According to GGA-PBEsol, Ag3Bi4La3 in I-43d has a directionally averaged hole effective mass (harmonic mean) of 0.432 m₀.
According to GGA-PBEsol, Cl6Mn2Pb in P-31m (+1% uniaxial strain along [0001]) (remark: doubtful) has a directionally averaged hole effective mass (harmonic mean) of 1.223 m₀.
According to MGGAC, alpha-quartz germanium oxide in P3121 (-1% uniaxial strain along [0001]) (remark: doubtful) has a directionally averaged hole effective mass (harmonic mean) of 4.000 m₀.
At the GGA-PBEsol level, Rb3SiH7 in P4/mbm shows a directionally averaged hole effective mass (harmonic mean) of 0.931 m₀.
According to AK13, orthorhombic magnesium silicon nitride (at 6 GPa) has a directionally averaged hole effective mass (harmonic mean) of 1.645 m₀ and a median of the optical transition energies of 10.86 eV.
According to r²SCAN, Al3As2P in I-4m2 has a directionally averaged hole effective mass (harmonic mean) of 0.299 m₀, a G_VRH of 47.43 GPa, a Hill-averaged Young's modulus of 119.1 GPa, an elastic stiffness c11 of 154.0 GPa and an elastic stiffness c12 of 30.46 GPa.
According to GGA-PBEsol, gamma-magnesium dihydride has a directionally averaged hole effective mass (harmonic mean) of 1.080 m₀, a G_VRH of 32.61 GPa, a Hill-averaged Young's modulus of 80.06 GPa, a Voigt-Reuss-Hill Poisson ratio ν_VRH of 0.228, a polycrystalline longitudinal sound velocity of 7.888 km s⁻¹ and an isotropic aggregate V_S of 4.684 km s⁻¹.
At the LDA level, cadmium carbodiimide in P21/c (on the lattice of HgCN2) (remark: doubtful) shows a directionally averaged hole effective mass (harmonic mean) of 1.769 m₀.
At the PBEsol+D3(BJ) level, C18H16N2O4 in P-1 (remark: doubtful) shows a directionally averaged hole effective mass (harmonic mean) of 7.090 m₀.
According to r2SCAN+rVV10, YCuSTe in R-3m has a directionally averaged hole effective mass (harmonic mean) of 0.240 m₀.
At the HSE06+D3 level, CCuNO in P21/m (-0.75% biaxial strain in the (001) plane) (remark: doubtful) shows a directionally averaged hole effective mass (harmonic mean) of 1.654 m₀.
According to r2SCAN+rVV10, tetrachlorosilane in I-43m (at 0.5 GPa) has a directionally averaged hole effective mass (harmonic mean) of 1.755 m₀ and a median of the optical transition energies of 10.88 eV.